Computed values

| compound | symmetry | functional | remark | energy of mixing ΔE_mix (reference states: CdSnO3 and ZnSnO3, both in space group R-3c) [meV per atom] |
|---|---|---|---|---|
| ordered Zn0.5Cd0.5SnO3 | R32 | r2SCAN | doubtful: the cell and its end members may not have kept one structure | 23.48 |